| Formula | Space group | System | Functional | Remark | Result |
|---|---|---|---|---|---|
| ReOF3 → ReOF2 + F (gas phase) | - | - | r2SCAN-D4//ωB97X-D3(BJ) | not checked against measurements | dissociation energy at 0 K 4.35 eV |
| electron-induced dipolar dissociation (DD) of an isolated ZnO molecule into Zn⁺ and O⁻ | - | - | ωB97M-V//ωB97X-D3(BJ) | not checked against measurements; spin-contaminated; the neutral has a lower form | thermochemical onset at 0 K 9.07 eV |
| MnP-type NiSi(010) under a thin melt-quenched TaN layer | - | layer of 44 atoms per nm², mean of 2 samples, 114 Å² surface cell | r2SCAN | not checked against measurements; a learned potential made the layer | fraction of reflected electrons with conserved in-plane wavevector 0.33; interband reflection fraction for electrons 0.63 |
| bixbyite In2O3 | Ia-3 | P on In's site, charge +2, C2 symmetry, atom: the defect's P, with 4 O as neighbours | r2SCAN | - | largest eigenvalue of the on-site force-constant matrix (all other atoms held fixed) 59.7 eV/Å²; intermediate principal value of the onsite force-constant tensor Φii (all other atoms clamped) 48.0 eV/Å²; on-site force constant along the softest direction (all other atoms fixed) 44.7 eV/Å² |
| gas-phase reaction SiH3N(C(CH3)(NCH3))(CH3) → SiH3N(C(CH3)(N))(CH3) + CH3 | - | - | a collision-limit estimate on CCSD(T)//PBE0-D3(BJ) with Lindemann falloff | not checked against measurements | log10 of the upper limit to the rate constant in s⁻¹ at 300 °C in 100 Pa of N2 -10.7 |
| Mo(110)-(2×1) with 0.5 ML of O in threefold hollow sites | - | C atom (bonded to H, C and N; one of 2 alike) of intact adsorbed imidazole, at a coverage of 0.89/nm² | PBEsol ΔSCF on r2SCAN+rVV10 geometries | not checked against measurements; at best metastable, as a reacted form is lower | core-level C 1s binding-energy shift (relative to C bonded to H, C and N in gaseous imidazole, 1.37 and 1.37 Å from its heavy neighbours, after adding the adsorbate-free surface's work function) -0.20 eV |
| amorphous In-Ga-Zn-O (In:Ga:Zn = 1:3:2) | - | Ga atom (bonded to 4 O; 3.58 Å from the defect) at interstitial H (charge +1; as a hydroxyl; nearest metals Ga at 2.5 Å, Zn at 2.7 Å, In at 2.8 Å, Ga at 3.4 Å and Ga at 3.4 Å) | LAK on r2SCAN geometries | such values missed their lab check; a learned potential made the glass | C_Q (e²qQ/h) of ⁷¹Ga 20.7 MHz |
| an isolated pair of neutral Nb and Hg atoms | - | lowest electronic state found, relative to the separate atoms | scalar-relativistic r2SCAN | not checked against measurements | E_int at R = 0.8 Å 716.9 eV; E_int at R = 0.9 Å 434.9 eV; E_int at R = 1 Å 270.7 eV; E_int at R = 1.1 Å 172.7 eV; E_int at R = 1.2 Å 112.5 eV; E_int at R = 1.3 Å 74.42 eV |
| the gas-phase dissociative electron attachment e⁻ + InMe2(CH2tBu) → InMe2⁻ + CH2tBu | - | - | ωB97M-V//ωB97X-D3(BJ) | not checked against measurements | thermochemical onset at 0 K 1.42 eV |
| Rh/1H-NbS2 monolayer with one upper-face S monovacancy (one Rh atom, no substrate) | - | - | RPBE on rev-vdW-DF2 geometries | the same calculation in r2SCAN+rVV10 missed its lab check | Eb at the lowest-energy site, relative to the free atom (positive = bound) 4.24 eV; penetration transition-state energy vs. free atom -2.70 eV; lowest-energy-site energy with respect to an adatom on the pristine monolayer -0.48 eV; energy of the penetration transition state referenced to the adatom on the pristine sheet 1.06 eV |
| gaseous Hf(SiH3)Cl3⁺ | - | doublet, cation of: trichloro(silyl)hafnium | ωB97X-D3(BJ) | - | hafnium–silicon distance 2.949 Å; Hf(center)–Cl(ligand) distance 2.280 Å; bond angle ∠(Cl–Hf–Cl) 118 deg; minimum Cl-Hf-Si angle 97 deg; widest angle at hafnium between Hf–Cl and Hf–Si bonds 99 deg |
| TiN(111), with a full layer of O in the places of the next N, after adsorbing 12.9 Cl per nm² | - | A = 0.93 nm² per surface cell | r2SCAN+rVV10 | a rebuilt layer, which a real surface needn't reach; from a provisional projection | mean ICOHP of the intact back bonds to N, O before the modification (surface Ti bonded to 1 Cl of the added atoms) -3.49 eV; mean ICOHP of the intact back bonds to N, O after the modification (surface Ti bonded to 1 Cl of the added atoms) -3.35 eV |
| 4H-silicon carbide | - | C-site Cr, polytype 4H, k site, charge state +1, 3 unpaired e⁻, off-site Cr_i-V_C-like configuration, carrier scattering excluded, N_def = 1E20/cm³, 300 K, single-mode RTA | r2SCAN + T-matrix and Boltzmann transport | this method missed its lab check on dopants that give free carriers; the defect's scattering is probably a little low; leaves out scattering by the defect's spin or reorientation | cut-off frequency below which phonon modes account for 50% of the lattice heat conduction 2.4 THz; MFP at the 50% point of the phonon thermal conductivity accumulation function 2100 nm |
| wurtzite GaN | P63mc | Nb on Ga's site, charge +2, no free-carrier scattering, 1e20 defects/cm³, 300 K, relaxation-time approximation | HSE06 (partly with r2SCAN force constants) + T-matrix and Boltzmann transport | the same calculation in r2SCAN missed its lab check on dopants that give free carriers; the defect's scattering is probably a little low; from a small supercell, whose images affect the defect strongly | cut-off frequency below which phonon modes account for 50% of the lattice heat conduction 2.4 THz; MFP at the 50% point of the phonon thermal conductivity accumulation function 750 nm |
| amorphous In-Ga-Zn-O (In:Ga:Zn = 4:2:3) | - | O atom (bonded to 1 In and 2 Zn; 3.51 Å from the defect) at an O vacancy (charge 0; the missing O was bonded to 2 In and 2 Zn; nearest metals In at 2.1 Å, Zn at 2.1 Å, Zn at 2.6 Å, In at 3.2 Å and In at 3.5 Å) | LAK on r2SCAN geometries | such values missed their lab check; a learned potential made the glass; it may ionize in a larger cell; includes a lasting rearrangement of the glass | C_Q (e²qQ/h) of ¹⁷O 5.07 MHz |
| O-doped GaN (P63mc, 2.08% of N sites substituted, 9.2×10²⁰ cm⁻³) | - | neutral dopants in a periodic supercell, undoped r2SCAN lattice parameters, without SOC | r2SCAN | not checked against measurements | penetration of the Fermi level into the conduction band 1.139 eV |
| amorphous Ga2O3 | - | O atom (bonded to 3 Ga; 2.38 Å from the defect) at an O vacancy holding two H (charge 0; as two H on metals; the missing O was bonded to 3 Ga; nearest metals Ga at 1.6 Å, Ga at 1.8 Å, Ga at 2.7 Å, Ga at 2.8 Å and Ga at 3.4 Å) | HSE06 on r2SCAN geometries | such values missed their lab check; a learned potential made the glass | C_Q (e²qQ/h) of ¹⁷O 6.09 MHz |
| α-cristobalite SiO2(101) surface with 4.9 NH2/nm² | - | band of the rock of NH2 bonded to Si (mixed with the Si-N stretch of NH2 bonded to Si; motion of the slab's own bonds; 8 modes per cell) at the reacting site before the step N-H* + HfCl4 → N-HfCl3* + HCl, A_cell = 1.6 nm² | HSE06-D3(BJ) | not checked against measurements; one of several forms of this termination | out-of-plane IR intensity per cell 21 km/mol |
| the intermediate in the aqueous cleavage of the Ge-Ge bond of Ge(SiH3)2(OH)-GeH3 (a cluster model of SiGe) by F⁻ | - | 3 further explicit waters, etchant at 1 mol/L, direct path with no adduct; at this point: with the bond broken and a new group on the center | ωB97M-V/SMD//B3LYP-D4 | - | Wiberg index of the scissile Ge–Ge bond to the leaving group 0.08; charge of the central Ge in Knizia's intrinsic atomic orbital scheme 0.87 e; IAO charge q(Ge) of the leaving atom -0.40 e; WBI of the newly formed Ge–F bond 0.54 |
| bare W(110) | - | reaction MoOF4 → MoF4* + O* at a full inhibitor layer of acetylacetone (enol) (bound by Hacac → C5H7O2* + ½ H2; 2.7 per nm²), 1.48 nm² cell | optB88-vdW//r2SCAN+rVV10 | not checked against measurements; from a constrained structure, not a true saddle; the adsorbed precursor is ionized, so this holds only at about one per cell | energy barrier with respect to the adsorbed state 1.77 eV |
| monoclinic zirconia | - | complex formed by an interstitial H atom and an O monovacancy, most stable geometry for each charge state | HSE06 | not checked against measurements | relaxation volume ΔV_rel of the -1 charge state, Fermi energy at the valence band edge 0.7 Å³; relaxation volume in charge state -1 with the Fermi level at the conduction band minimum 1.3 Å³; biaxial strain coefficient of the formation energy ((001) plane, tensile strain positive) in charge state -1, Fermi energy at the valence-band maximum -84 meV/%; strain derivative of the defect formation energy under uniaxial tension along [100], charge state -1, Fermi level at the VBM -71 meV/% |
| amorphous Si3N4 with 4.3 NH2 and 4.3 NH per nm² | - | Hf(NO3)4 adsorbed on a full inhibitor layer of acetylacetone (enol) (bound by Hacac + NH2* → C5H7O2* + NH3; 3.4 per nm²), 1.16 nm² cell, gas at 10 Pa | transition-state theory on optB88-vdW//r2SCAN+rVV10 | not checked against measurements; one patch of a glass that a learned potential made; the slab has a lower form; with estimated vibrations | log10 of the equilibrium fractional coverage by the intact molecule at 250 °C, ignoring reactions -1.0 |
| pair of neutral Ni and Zr atoms in vacuum | - | lowest electronic state found, classical scattering, repulsive part of the potential, Zr projectile on a stationary Ni target, lab-frame energy | scalar-relativistic r2SCAN | not checked against measurements | −(1/N)(dE/dx)_n at E = 255 eV 444 eV Å²; −(1/N)(dE/dx)_n at E = 766 eV 860 eV Å²; −(1/N)(dE/dx)_n at E = 2554 eV 1660 eV Å²; −(1/N)(dE/dx)_n at E = 7663 eV 2630 eV Å² |
| hydroxylated α-Al2O3(0001) surface with 15.3 bridging OH groups per nm² | - | band of the O-H stretch of hydrogen-bonded OH bonded to two Al and Mo (the lower in wavenumber of 2 such; one mode per cell) at the reacting site after the step O-H* + MoOCl4 → O-MoOCl3* + HCl, A_cell = 1.4 nm² | rev-vdW-DF2 | the product may have lower forms | mean length of the bonds involved in the stretch 0.997 Å |
| I⁻ production by DEA to gas-phase CFI3 with CFI2 as the neutral fragment | - | - | B2GP-PLYP-D3(BJ)//ωB97X-D3(BJ) | not checked against measurements | thermochemical onset at 0 K -1.08 eV |
| gaseous i-C3F7CN | - | name: heptafluoroisobutyronitrile | ωB97M-V//ωB97X-D3(BJ) | - | vertical ionisation energy (VIE) 13.27 eV |
| reaction Ru(C2H5)Cp(CO)2* → Ru(C2H5)(CO)2* + (Cp)* on Ru(0001) precovered with 7.5 H per nm² | - | lateral cell area: 1.59 nm² | r2SCAN+rVV10//rev-vdW-DF2 | the same calculation in rev-vdW-DF2 missed its lab check on clean surfaces' barriers; DFT didn't follow the whole path; the clean surface's value is doubtful; it binds differently on the clean surface | ΔEa,app (covered − clean), with gas-phase reference states 0.21 eV |
| reactant complex of the gas-phase ligand exchange Rh(cod)Cp + AlCl3 → Rh(cod)Cl + AlCpCl2 | - | singlet; cod: 1,5-cyclooctadiene | ωB97M-V//ωB97X-D3(BJ) | not checked against measurements | enthalpy at 298 K with respect to the infinitely separated reactants -81.7 kJ mol⁻¹ |
| slab model of the orthorhombic Pca21 HfO2 (101) surface (free-standing, 5 cation layers) | - | polar axis ∥ c, adsorbate-free | r2SCAN+rVV10 | not checked against measurements; it may have no barrier to the lower form; only metastable | vacuum level difference between the polar faces (positive minus negative) -1.20 eV |
| amorphous In-Ga-Zn-O (In:Ga:Zn = 2:3:1) | - | O atom (bonded to 3 Ga at 1.90 to 1.91 Å), pristine structure from quench run 1 | HSE06 on r2SCAN geometries | such values missed their lab check; a learned potential made the glass | C_Q (e²qQ/h) of ¹⁷O 6.44 MHz |
| amorphous In-Ga-Zn oxide (In:Ga:Zn = 2:1:1) | - | O atom (neighbours Ga at 2.01 Å (which has 5 O), In at 2.03 Å (4 O), In at 2.27 Å (5 O), In at 2.27 Å (5 O); 2.59 Å from the defect) at an O vacancy (charge 0; the missing O was bonded to 4 In; nearest metals In at 1.7 Å, In at 1.9 Å, In at 2.4 Å, In at 2.7 Å and In at 3.6 Å), 1 eV broadening, energy scale calibrated to ZnO's measured peak | r2SCAN with half a core hole | not checked against measurements; a learned potential made the glass | O K-edge absorption cross section at the 1st of 3 peaks 0.85 Mb; X-ray absorption cross-section σ at the 2nd of 3 O K-edge peaks 1.02 Mb; O K-edge XANES intensity at the top of peak 3 of 3 (as a cross section) 0.91 Mb |
| gas-phase reaction HfCp2Cl2 + Si(OH)(CH3)(OSiH3)2 → Hf(OSi(CH3)(OSiH3)2)CpCl2 + CpH | - | second reactant: a molecular model of a silanol beside a methyl; surface modeled: a low-k organosilicate | ωB97X-D3(BJ) | - | entropy of activation at 298 K and 1 bar (singlet pathway, from separated reactants) -228.4 J/(mol K); zero-point vibrational energy contribution to the enthalpy of activation from separated reactants along the singlet path -8.7 kJ mol⁻¹ |